DFT results

PbInGaO4 [Imma]
functional: MACE-MPA-0+D3(BJ) (machine-learned potential)
remark: doubtful: the cell and its end members may not have kept one structure
energy of mixing from PbIn2O4 and PbGa2O4 in the Fd-3m structure: -19.36 meV/atom